First-principles data

Ca2 Sr1 Zn3 (P4/mmm, tetragonal) was studied in r²SCAN+rVV10, where its density of states N(E) averaged over approximately E$_{F}$ ± 0.2 eV equals 0.676 states/eV per atom.
Within HISS, a (001) slab of Eu1 Ir1 Sn2 (Cmcm, orthorhombic) (11.2 Å thick layer) is found to have a density of states N(E) averaged over approximately E$_{F}$ ± 0.2 eV of 0.391 states/eV per atom, a spin polarization near E$_{F}$ of 9.60 % and a largest local spin magnetic moment μ$_{spin}$ of 6.958 μ_B.